First-principles data

hexagonal TlAs4O6(N3) (#191) by r2SCAN+rVV10 => calculated band gap Eg 3.44 eV